DFT results

formula, symmetry, method, mean electron mass [electron masses]
C₁₈H₁₂N₂S₂, "P1̄, triclinic", HISS, 2.98